With r2SCAN+rVV10, we obtain for a single W adatom on Cu(100) with Pd in a quarter of its top layer (remark: functionals disagree on its spin; the added element's arrangement is assumed) a minimum adatom–Cu distance in the ground-state adsorption geometry of 2.48 angstrom, an elevation above the unadsorbed surface's outermost atom at the energetically lowest site of 1.62 angstrom, a net Bader charge at the lowest-energy adsorption site of 0.40 e and a magnitude of the adatom's Hirshfeld magnetic moment (spin only) at the lowest-energy site of 2.97 Bohr magnetons.